Simulation summary

Compound, Symmetry, Case, Functional, Contrast of the reflectance between polarisations at 633 nm [points], Mean absorption of a small sphere in water from 400 to 700 nm [μm² per μm³], Mean absorption of a small sphere in water from 700 to 1350 nm [μm² per μm³], Mean ε2 of the transitions between bands from 800 to 2500 nm
KNb2O5, I41/amd, "wavelength: 633, thickness: 10", GGA-PBEsol, 56, 8.0, 24.2, 9.6
K₂Pd₂In, P4/nmm, "wavelength: 633, thickness: 10", r²SCAN, 1, 68.1, 12.4, 9.5